Computed values

Formula  Space group  System  Theory  Remark  Result
gallium(II) sulfide  -  2D slab  rSCAN  -  conduction band minimum below the vacuum level 3.76 eV
monoclinic Ti$_2$NiCoPd$_2$Si$_2$  Pm  -  DFT-PBE  -  mean atomic volume 13.8 Å3/atom
orthorhombic GeSiO$_4$  C222$_1$  under biaxial strain of +1% in the (010) plane  DFT-PBEsol  -  unit-cell parameter a 7.136 Å; lattice constant b 7.054 Å; lattice constant c 7.077 Å; theoretical density 3.071 g/cm³; avg. NN distance r$_{NN}$ 1.648 Å; minimum distance from Si to its nearest neighbors 1.628 Å
rhombohedral Zn$_4$MgSe$_3$Te$_2$  R3m  lattice fixed to that of MgCd$_4$Se$_3$Te$_2$  DFT-PBEsol  doubtful: the gap is so narrow that the bands may be inverted  directional harmonic mean hole mass ⟨1/m$_h$*⟩⁻¹ 0.176 m0
C15 Pt$_2$Ca  Fd-3m  -  DFT-r2SCAN  -  electronic DOS in a window of about ±0.2 eV centered on the Fermi energy 0.652 states/eV per atom
AuBi3  P4/mmm  at 4 GPa  DFT-PBEsol  -  mean atomic volume 28.3 Å3/atom
MgScTe2I  I-4m2  -  DFT-PBEsol  -  mean atomic volume 33.7 Å3/atom
trigonal Zn$_2$MgO$_3$  P3m1  pressurized to 2 GPa  SevenNet-0 (machine-learned potential)  -  mean atomic volume 12.2 Å3/atom